Compound	Symmetry	System	Functional	Remark	Highest zone-center phonon [cm-1]
strontium niobium oxide (Sr<sub>2</sub>NbO<sub>4</sub>)	No. 139	at 20 GPa	DFT-r2SCAN	without LO-TO splitting	792
B1 Ga3 N1 Sb3	No. 38	cell parameters taken from Ga<sub>3</sub>BNAs<sub>3</sub>	DFT-PBEsol	without LO-TO splitting	744